Calculated properties

| compound | system | functional | remark | net per-cycle Si growth at 400 °C [atoms/nm²] | net per-cycle Ti growth at 400 °C [atoms/nm²] |
|---|---|---|---|---|---|
| thermal ALD of TiSi2 on Si-terminated C49-TiSi2(021) (axes a < c < b) from Ti(N(CH3)2)2Cl2, then SiH2Cl2 | doses: 10 Pa for 2 s then 100 Pa for 10 s, with 5 s purges | a mean-field microkinetic model on r2SCAN+rVV10//rev-vdW-DF2 (worse than guessing on published processes) | this model missed its lab check; growth from the precursor alone may be false; the model has no sink for the precursor's carbon, so any that stays limits growth; some by-products' volatility is assumed; self-limited growth, with solid SiC favoured; the precursor alone deposits more if its residues can form a compound | 0.75 | 0.37 |